DFT results

When the (100) surface of Ir1 Si1 Te1 (P21/c) (d_slab = 5.8 Å) is calculated with HSEsol, the calculated smallest direct gap is 0.699 eV.
When As3 In5 P1 Sb1 (Imm2) is calculated with HSEsol (remark: doubtful: the gap is so narrow that the bands may be inverted), the hole mass (harmonic mean over directions) is 0.045 m_e.
When Cs4RuO4 (I4/m) is calculated with PBEsol (remark: not the ground state), the energy of formation is -1.25 eV per atom.
We ran optB88-vdW on As-site Sn (site 1 of 4) in hafnium nickel arsenide (Hf3Ni4As4) (P1) (1/12 substitution) and found that its density of states within about 0.4 eV of the Fermi level is 0.386 states/eV per atom.
We ran PBEsol on a neutral Y antisite on the Pt site (site 4 of 4) in intermetallic CaY3Pt8 (P3m1) (relative to the pure elements, supercell of 36 atoms) and found that its defect formation energy is 1.05 eV.
When Co6Mg3AlSi2 (Immm) is calculated with SevenNet-l3i5 (machine-learned potential), the energy of formation is -0.33 eV per atom.
When intermetallic ZrPt5 (P2/m) is calculated with EAM (force field), the volume is 16.5 Å³ per atom.
We ran r2SCAN on a neutral P-on-Sb antisite (site 2 of 2) in Al7P2As3Sb2 (R3m) (56-atom cell) and found that its mean outward shift of the defect site's first shell of neighbours is -0.194 Å and its largest shift of a host atom is 0.272 Å.